{"formula": "Ga-site Al with added H close to the a-SiO2/a-InGaZnO4 interface", "case": "z = 0.3 Å into amorphous InGaZnO4, with z = 0 at interface 1", "xc": "HSE06", "remark": "one site in one model; shallow levels aren't counted", "thermodynamically stable charge state for all Fermi levels in the gap of amorphous InGaZnO4 [e]": 1}